Calculated properties

[PBEsol] rhombohedral CdZn3S2Te2 in R3m: volume = 24.7 Å³ per atom
[PBEsol] hexagonal NbW3CN3 in P-6m2: volume = 10.2 Å³ per atom
[PET-OMat-S+D3(BJ) (machine-learned potential)] InAlP2 in P3m1, -0.75% uniaxial strain along [0001]: volume = 22.7 Å³ per atom
[r2SCAN] monoclinic ordered Sn0.25Si0.375Ge0.375 in Pm, -1% uniaxial strain along [001]: volume = 24.3 Å³ per atom
[PET-OMat-S (machine-learned potential)] orthorhombic TiRu3Al2 in Cmmm: volume = 13.9 Å³ per atom
[HSE06] LaRu2GeP in I4mm, +1% biaxial strain in the (001) plane: volume = 17.8 Å³ per atom
[r²SCAN+rVV10] rhombohedral BSeF in R3m: volume = 15.7 Å³ per atom
[MS2] trigonal CaMgPd2Ge2 in P-3m1: volume = 18.7 Å³ per atom